| Crystal | Space group | Theory | Result |
|---|---|---|---|
| GaB3N2As2 | R3m | PET-OMat-S (machine-learned potential) | lowest optical phonon frequency at Γ (imaginary shown as negative) 104.1 cm⁻¹ |
| Mg$_{3}$Hg$_{2}$ZnTe$_{6}$ | P3m1 | hybrid DFT (HSE06) | calculated minimum direct band gap 1.217 eV |